- sphalerite-type cadmium(II) selenide, native selenium interstitial (Se_i): r2SCAN+rVV10 with HSE06 band edges unpaired electrons (charge +1) 1, unpaired electrons (charge 0) 0.00
- monoclinic hafnium(IV) oxide, tin–oxygen complex (Sn_Hf–O_i): HSE06 binding energy (positive if they attract) (Sn_Hf(0) + O_i(+2) → Sn_Hf–O_i(+2)) 0.13 eV, binding energy (positive if they attract) (Sn_Hf(0) + O_i(+1) → Sn_Hf–O_i(+1)) 0.09 eV, binding energy (positive if they attract) (Sn_Hf(0) + O_i(0) → Sn_Hf–O_i(0)) -0.02 eV, binding energy (positive if they attract) (Sn_Hf(0) + O_i(-2) → Sn_Hf–O_i(-2)) 0.06 eV
- ordered Mg0.5Hg0.5O [R-3m], aluminum substituting for magnesium (Al_Mg), chemical potentials set by the host's decomposition products: r2SCAN with HSE06 band edges (remark: further charges may be stable) formation energy with Fermi level in mid gap 0.16 eV
- MnTaP [Pnma], (001) slab, terminated by Mn over P: r2SCAN work function 4.03 eV
- NpAsS [P2_1/m]: r2SCAN nearest neighbours (As–As) 2.56 Å, nearest neighbours (Np–S) 2.85 Å
- pyrite-type platinum diphosphide [Pa-3], carbon substituting for phosphorus (C_P), Δμ at the growth limit of lowest defect ΔHf: r2SCAN with HSE06 band edges (remark: further charges may be stable) formation energy with Fermi level at valence band top (charge +1) 3.10 eV, formation energy with Fermi level at valence band top (charge -1) 3.25 eV
- CaY2S4 [Pnma], Ca on Y's site, site 4c at 0.39 0.25 0.92: r2SCAN with HSE06 band edges (remark: further charges may be stable) unpaired electrons (charge 0) 1, unpaired electrons (charge -1) 0.00
- Sr2MgGe2O7 [P-421m], Sb on Ge's site: r2SCAN with HSE06 band edges emission width at 300 K (hole capture at charge 0) 0.77 eV